| crystal | space group | theory | electronic density of states near the Fermi level (within about 0.4 eV) [states/eV per atom] |
|---|---|---|---|
| Al2InB3Sb3As3 | Cm | AM05 | 0.121 |